atomic O on Al-precovered (11.7 nm⁻²) Al/Ir-terminated IrAl(110), supercell area of 1.02 nm² by r²SCAN+rVV10//rev-vdW-DF2 (remark: the same calculation in rev-vdW-DF2 missed its lab check on clean surfaces) → formation energy (reference species: H2O(g), H2(g)) -2.08 eV, adsorption energy relative to that on the clean surface (positive = destabilized) -1.72 eV
the gas-phase dissociative electron attachment e⁻ + TeCl(NHtBu) → TeCl⁻ + NHtBu by B2GP-PLYP-D3(BJ)//ωB97X-D3(BJ) (remark: not checked against measurements) → thermodynamic threshold (T = 0 K) 0.02 eV
Nb(CH3O)5(gas) + 2 SiCl4(gas) + (3/2) H2(gas) → NbSi2(solid) + 5 HCHO(gas) + 8 HCl(gas) by rev-vdW-DF2 (remark: this method missed its lab check, putting depositions too far uphill) → reaction energy (electronic) 13.44 eV, Gibbs free energy of reaction at 200 °C and 1 bar partial pressure of each gas 6.68 eV, Gibbs free energy of reaction at 300 °C and 1 bar partial pressure of each gas 5.48 eV, Gibbs free energy of reaction at 400 °C and 1 bar partial pressure of each gas 4.28 eV
an extra Zn atom in amorphous Ru37Ta37N26, relaxed from the largest voids, mean over sites by r²SCAN (remark: a learned potential made the glass) → QB(Zn) at the TS of the lowest-Ea hop 0.44 e, Bader volume of Zn at the saddle point of the lowest-barrier hop 11.8 Å³, Zn magmom at the transition state of the easiest hop 0 μ_B, first-neighbor distance of Zn at the saddle of the hop with the lowest activation energy 2.04 Å
amorphous gallium zinc oxide with an atomic Ga:Zn ratio of 2:1, O atom (bonded to 2 Ga and 1 Zn at 1.83 to 1.95 Å), quenched structure 4, no defects by r²SCAN with semicore states (remark: such values missed their lab check; a learned potential made the glass) → ¹⁷O quadrupolar coupling constant C_Q 6.12 MHz
4H-SiC (P63mc), C on Si's site next to F on C's site, 4H polytype, charge +2, spin 1/2, on the hexagonal site of Si and the quasi-cubic site of C, about Cs symmetry, nucleus: F with 2 Si at 1.89 Å, part of the defect, 2.7 Å from the atom with the most spin by DD-PBE0 on HSE06 geometries → ¹⁹F isotropic hfc constant 528 MHz, anisotropic hf coupling A_aniso of ¹⁹F (A∥ = A_iso + 2A_aniso) 6.38 MHz, integrated spin magnetization in the atom's Voronoi volume 0.028 electrons
amorphous In-Zn oxide (In:Zn = 1:3), O atom (bonded to 2 In and 2 Zn; 3.59 Å from the defect) at interstitial H (charge -1; as H on metal; nearest metals Zn at 1.6 Å, In at 1.9 Å, Zn at 2.7 Å, Zn at 3.0 Å and Zn at 3.1 Å) by HSE06 on r²SCAN geometries (remark: such values missed their lab check; a learned potential made the glass; usually not the lowest form at this charge) → ¹⁷O quadrupolar coupling constant C_Q 2.61 MHz
cubic Y2O3 (Ia-3), Ni at an interstitial site (Ni_i), minimum-energy geometry along the jump path by HSE (remark: not checked against measurements) → minimum principal component of the elastic dipole tensor for q = 0 (positive = expansive) 8.4 eV, second-largest principal component of the elastic dipole tensor for charge state 0 (positive if the defect expands the lattice) 11.4 eV, maximum eigenvalue of the elastic dipole tensor Pij for q = 0 (positive = expansive) 12.3 eV